{"compound": "polar orthorhombic (Pca21) ZrO2 with In on 6.25% of the cation sites and compensating vacancies on 1.56% of the O sites", "system": "(111) film at 0% biaxial strain, one quasi-random Zr30In2O63 cell, uniform polarization reversal with the polar and spacer layers swapping roles", "method": "HSE06 on r²SCAN+rVV10 geometries", "calculated band gap (at the transition state) [eV]": 5.1}